Computed values

We ran PBE+D3(BJ) on ordered Ba₀.₅Ca₀.₅O in R3̄m (remark: without LO-TO splitting) and found that its highest zone-center phonon is 533 cm⁻¹.

We ran PET-MAD-S 1.6 (machine-learned potential) on In₄AsN₃ in P4̄3m (+2.25% [111] uniaxial strain, lateral dimensions fixed) (remark: without LO-TO splitting) and found that its highest zone-center phonon is 466 cm⁻¹.

When NbRe₂ in P3̄m1 is calculated with PBEsol (remark: without LO-TO splitting), the highest zone-center phonon is 222 cm⁻¹.

When Mg3Zn2O5 in R-3m is calculated with MACE-MPA-0+D3(BJ) (machine-learned potential) (remark: without LO-TO splitting), the highest zone-center phonon is 583 cm⁻¹.

We ran PBE on InScAl₂O₆ in P2₁/c (remark: without LO-TO splitting) and found that its highest zone-center phonon is 769 cm⁻¹.

We ran AM05 on CuAu-I ordered InGaAs2 in P-4m2 (-1.5% uniaxial strain along [110]) (remark: without LO-TO splitting) and found that its highest zone-center phonon is 237 cm⁻¹.

When Hf₂MoVO₈ in Cmm2 is calculated with MACE-MPA-0 (machine-learned potential) (remark: without LO-TO splitting), the highest zone-center phonon is 725 cm⁻¹.

We ran SevenNet-0 (machine-learned potential) on Sr₂BiNbO₆ in P4/mmm (remark: without LO-TO splitting) and found that its highest zone-center phonon is 699 cm⁻¹.